Simulation summary

PBEsol predicts that KVCl₆ (F4̄3m) (-1% uniaxial strain along [111]) (remark: doubtful) has a hole mass (harmonic mean over directions) of 1.491 m_e.
MS1 gives C₁₈H₄I₄N₄S₄ (P1̄) (at 4 GPa) a hole mass (harmonic mean over directions) of 1.491 m_e.
PBEsol predicts that wadsleyite-type zinc silicate (-3.6% biaxial strain in the (100) plane, other dimensions held) (remark: doubtful) has a hole mass (harmonic mean over directions) of 1.157 m_e.
GLLB-SC predicts that H₃GaNF₃ (Aem2) (+2.25% biaxial strain in the (010) plane) (remark: doubtful) has a hole mass (harmonic mean over directions) of 6.779 m_e.
GFN1-xTB (tight binding) predicts that WSSe (Pm) (+0.75% uniaxial strain along [001]) (remark: doubtful: it relaxed to a cell whose proportions differ from the given one's by over 8%) has a hole mass (harmonic mean over directions) of 0.763 m_e, an energy relative to the unstrained cell of 0.236 meV/atom and a uniaxial stress, positive in tension of 0.569 GPa.
PBEsol gives Zn₆SSe₄Te (P3m1) a hole mass (harmonic mean over directions) of 0.268 m_e.
r2SCAN+D3(BJ) gives PNO₂F₆ (C2/m) (remark: doubtful) a hole mass (harmonic mean over directions) of 8.940 m_e.
PBEsol predicts that Ag₃AsSe₃ (R3c) (+0.75% biaxial strain in the (0001) plane) has a hole mass (harmonic mean over directions) of 0.345 m_e, an energy relative to the unstrained cell of 0.394 meV/atom and a mean in-plane stress, positive in tension of 0.404 GPa.
LDA predicts that yttrium(III) selenide (P3̄m1) (+2.25% shear strain between [1-100] and [0001]) has a hole mass (harmonic mean over directions) of 0.248 m_e, a median energy of the optical transitions of 4.263 eV, an energy relative to the unstrained cell of 1.663 meV/atom and a shear stress of 0.945 GPa.
BLYP predicts that BaBiCuS2Se (Cmcm) has a hole mass (harmonic mean over directions) of 1.188 m_e.
r2SCAN+SOC gives Li2AgTaSe2S2 (Fmm2) a hole mass (harmonic mean over directions) of 1.112 m_e.
rVV10 gives Si₅H₁₀N₂Te₂ (C2/c) (at 6 GPa) a hole mass (harmonic mean over directions) of 0.780 m_e.
r2SCAN+rVV10 predicts that 2H-tungsten ditelluride (remark: doubtful) has a hole mass (harmonic mean over directions) of 0.466 m_e.
HSE06+D3 predicts that C₁₃H₁₆Ru (P2₁2₁2₁) (at 8 GPa) (remark: doubtful) has a hole mass (harmonic mean over directions) of 4.365 m_e.
mBJ gives Cu₂NbVO₆ (R3) (-4.5% uniaxial strain along [0001], other dimensions held) (remark: doubtful) a hole mass (harmonic mean over directions) of 3.522 m_e.
GLLB-SC gives CaZn₂O₃ (P3m1) (at 3 GPa) (remark: doubtful) a hole mass (harmonic mean over directions) of 1.415 m_e.
WC gives Au2MgSiS3Se (Cm) a hole mass (harmonic mean over directions) of 0.458 m_e.
r²SCAN gives Be2Mg3Se2Te3 (R3m) (-2% biaxial strain in the (0001) plane) a hole mass (harmonic mean over directions) of 0.478 m_e, an energy relative to the unstrained cell of 6.201 meV/atom and a mean in-plane stress, positive in tension of -1.924 GPa.
PBEsol predicts that ordered AcSc₂O₄I₀.₅Br₀.₅ (I4/mmm) has a hole mass (harmonic mean over directions) of 1.431 m_e.
PBEsol predicts that Ag₂MgC₂O₆ (R3̄) (remark: doubtful) has a hole mass (harmonic mean over directions) of 4.455 m_e.
TPSS predicts that ordered Si₀.₃₇₅Ge₀.₆₂₅O₂ (P1) has a hole mass (harmonic mean over directions) of 3.979 m_e.
rVV10 gives C₆H₁₂S₂ (P1̄) (remark: doubtful) a hole mass (harmonic mean over directions) of 4.874 m_e.
vdW-DF3-opt2 predicts that barium platinate (P6₃/mmc) has a hole mass (harmonic mean over directions) of 1.960 m_e.
r²SCAN predicts that ordered Cd₀.₂Hg₀.₆Mg₀.₂Se (C222₁) has a hole mass (harmonic mean over directions) of 0.120 m_e and an energy relative to the Imm2 order of 0.815 meV/atom.